Calculated properties

## osmium dioxide (OsO2) in No. 136, +5.4% shear strain between [110] and [001]
HISS results
density of states within about 0.2 eV of the Fermi level: 0.120 states/eV per atom

## CaScAu2Pb2 in P-3m1
PBEsol results
remark: doubtful: it relaxed to a cell whose proportions differ from the given one's by over 8%
energy of formation: -0.5 eV/atom

## Ca2PtSe in R-3m
r2SCAN results
mean electron mass: 0.21 m_e

## AsBaHZn in No. 156
HSE06 results
calculated smallest direct gap: 2.005 eV
hole mass (harmonic mean over directions): 0.278 m_e

## α-calcium, +1.5% uniaxial strain along [111]
SCAN results
density of states within about 0.2 eV of the Fermi level: 1.158 states/eV per atom
mean Fermi velocity: 4.494 10⁵ m/s
Drude plasma energy (mean over directions): 4.671 eV
Drude plasma energy (in the basal plane): 4.723 eV
Drude plasma energy (along c): 4.566 eV
resistivity times mean free path, ρλ (mean over directions): 12.60 10⁻¹⁶ Ω m²

## AgRbS4Sc2 in No. 187
PBEsol results
remark: without LO-TO splitting
top optical phonon: 361 cm-1

## Ba4RhAsBrCl in P2/m
r2SCAN results
lattice constant a: 8.010 Å
lattice constant b: 4.638 Å
lattice constant c: 8.196 Å
density: 4.861 g/cm³
mean distance to the nearest neighbour: 3.190 Å
β of the conventional cell: 109.0 °

## GeTiZr in No. 25
PBEsol results
remark: doubtful
resistivity times mean free path, ρλ (mean over directions): 15.16 10⁻¹⁶ Ω m²

## CaWSeO3 in P1
WC results
calculated band gap: 1.4 eV

## MoS2Se2Sn in No. 156
HISS results
calculated band gap: 0.0 eV

## Ag3Al2InZr6 in No. 65
HSE06 results
energy of formation: -0.2 eV/atom

## MgMn2Sc3 in No. 123
PBEsol results
energy of formation: 0.0 eV/atom

## K2NaP in No. 216
HSEsol results
calculated smallest direct gap: 1.517 eV

## Ca2NPtZn in No. 123
r2SCAN results
volume: 18 Å³/atom

## Ti3Mo3C4N2 in P4mm
PBEsol results
bulk modulus: 318 GPa

## AuCu2Ni in No. 160
r2SCAN+rVV10 results
volume: 13 Å³/atom